Simulation summary

formula, space group, method, E_form [eV per atom]
Hf2SnO6, "P-3m1, trigonal", DFT-PBEsol, -2.84